Computed values

[r2SCAN+rVV10] ZnEt2 adsorbed on amorphous Al2O3 with 7.2 OH per nm², molecular adsorption, coverage 0.45 nm⁻² (remark: one small patch, and a learned potential made the glass; the surface is metastable, as it has a lower form; at best metastable, as a reacted form is lower in r2SCAN+rVV10): shortest bond from adsorbate Zn to surface O = 2.32 Å, largest change in d(Zn–C) from the free to the adsorbed molecule = 0.037 Å